Computed values

| crystal | symmetry | case | method | remark | result |
|---|---|---|---|---|---|
| diffusion of the interstitial N along the coincidence interface of Al3Sc(111) with Si-terminated 3C-SiC(111) | - | periodic interface cell with 4:13 surface cells, 13.9° between the lattices, SiC strain 4.1% × 4.1% | RPBE | the same calculation in r2SCAN missed its lab check; an idealized interface | ΔEm ([10-1]) 2.13 eV; ΔEm ([-12-1]) 2.13 eV; lowest-direction migration energy relative to bulk 1.23 eV; migration barrier in the easiest direction minus the bulk's, plus the segregation energy -0.38 eV |
| niobium nitride (NbN) | P-6m2 | beryllium diffusion via vacancies, occupying the N lattice site, associated with a missing N atom | RPBE on r²SCAN geometries | not checked against measurements; activation energies built on it missed their lab check | activation energy for migration within the (001) plane 2.91 eV; upper bound on the migration barrier for three-dimensional diffusion 5.18 eV; maximum saddle-point energy of the dopant-moving jumps, with the lowest dopant–vacancy pair as zero 0.60 eV |
| palladium silicide (Pd2Si) | P-62m | ruthenium diffusion via vacancies, occupying the Pd lattice site, associated with a missing Pd atom | RPBE on r²SCAN geometries | not checked against measurements; activation energies built on it missed their lab check | migration barrier Em (∥ [001]) 1.34 eV; upper bound on the migration barrier for three-dimensional diffusion 1.57 eV; maximum saddle-point energy of the dopant-moving jumps, with the lowest dopant–vacancy pair as zero 1.34 eV |
| molybdenum carbide (Mo2C) | Pbcn | diffusion of interstitial chromium, a < c < b | RPBE on r²SCAN geometries | not checked against measurements | migration barrier Em (∥ [001]) 0.82 eV; migration barrier in all three dimensions 1.26 eV; transition-state solution energy of Cr, highest saddle, vs. elemental bulk Cr 5.05 eV |
| niobium carbide (NbC) | Fm-3m | antimony diffusion via vacancies, occupying the C lattice site, associated with a missing C atom | r²SCAN | not checked against measurements; activation energies built on it missed their lab check | migration barrier in all three dimensions 3.19 eV; maximum saddle-point energy of the dopant-moving jumps, with the lowest dopant–vacancy pair as zero 2.87 eV |
| Ru-Al compound Ru2Al3 | I4/mmm | iridium diffusion via vacancies, occupying the Ru lattice site, associated with a missing Ru atom | RPBE on r²SCAN geometries | not checked against measurements; activation energies built on it missed their lab check | activation energy for migration within the (001) plane 3.23 eV; upper bound on the migration barrier for three-dimensional diffusion 6.35 eV; maximum saddle-point energy of the dopant-moving jumps, with the lowest dopant–vacancy pair as zero 3.23 eV |
| diffusion of the interstitial N in bulk IrAl | - | - | RPBE | the same calculation in r2SCAN missed its lab check | E_mig 0.44 eV |
| diffusion of the interstitial N along the coincidence interface of RuAl(110) with Ti-terminated TiN(111) | - | matched at 13:21 surface cells, rotated by 11.3°, TiN strained by 1.7% and -1.2% | GGA-PBEsol | the same calculation in r2SCAN missed its lab check; an idealized interface | ΔEm ([001]) 2.36 eV; ΔEm ([1-10]) 2.36 eV; lowest-direction migration energy relative to bulk 0.57 eV; migration barrier in the easiest direction minus the bulk's, plus the segregation energy -1.77 eV |
| diffusion of the pair of substitutional S and a vacancy on Ni sites along the coincidence interface of NiAl(110) with two sheets of graphene | - | coincidence lattice of 9:20 surface meshes, azimuthal rotation 30°, graphene strained by 0.8% and -1.2% | RPBE+D4 | the same calculation in r2SCAN missed its lab check; an idealized interface | ΔEm ([001]) 2.07 eV |
| tantalum nitride (Ta4N5) | I4/m | diffusion of interstitial antimony | r²SCAN | not checked against measurements; a lower, disordered structure isn't counted; a lower resting form isn't counted; a lower path may be missing | migration barrier Em (∥ [001]) 3.94 eV; upper bound on the migration barrier for three-dimensional diffusion 4.34 eV; transition-state solution energy of Sb, highest saddle, vs. elemental bulk Sb 11.39 eV; activation energy for migration as a true interstitial, with no stop on a host atom's site 3.74 eV |
| tantalum nitride (Ta5N6) | P63/mcm | diffusion of interstitial osmium | RPBE on r²SCAN geometries | not checked against measurements; may be a little too low, as the path may rely on the cell's periodic images | activation energy for migration within the (001) plane 2.66 eV; upper bound on the migration barrier for three-dimensional diffusion 3.98 eV; transition-state solution energy of Os, highest saddle, vs. elemental bulk Os 8.37 eV |
| Ag | Fm-3m | Ag migration by the vacancy mechanism, self-diffusion | RPBE on r²SCAN geometries | not checked against measurements | migration barrier in all three dimensions 0.54 eV |
| cubic GaP | - | diffusion of interstitial arsenic, path: the lowest for long-range travel, charge +1 | r²SCAN | not checked against measurements | E_mig 0.87 eV |
| diffusion of the interstitial H along the (101) twin boundary in C54 TiSi2 | - | axes labelled shortest to longest as a, b, c | GGA-PBEsol | not checked against measurements | ΔEm ([010]) 0.50 eV; ΔEm ([-101]) 0.49 eV; lowest-direction migration energy relative to bulk 0.05 eV; migration barrier in the easiest direction minus the bulk's, plus the segregation energy 0.10 eV |
| tungsten carbide (WC) | P-6m2 | potassium diffusion via vacancies, occupying the W lattice site, associated with a missing W atom | r²SCAN | not checked against measurements; activation energies built on it missed their lab check | activation energy for migration within the (001) plane 4.80 eV; upper bound on the migration barrier for three-dimensional diffusion 4.83 eV; maximum saddle-point energy of the dopant-moving jumps, with the lowest dopant–vacancy pair as zero 1.54 eV |
| Ni-Al compound Ni2Al3 | P-3m1 | cobalt diffusion via vacancies, occupying the Ni lattice site, associated with a missing Ni atom | PBEsol on r²SCAN geometries | not checked against measurements; activation energies built on it missed their lab check | activation energy for migration within the (001) plane 2.79 eV; upper bound on the migration barrier for three-dimensional diffusion 2.80 eV; maximum saddle-point energy of the dopant-moving jumps, with the lowest dopant–vacancy pair as zero 2.79 eV |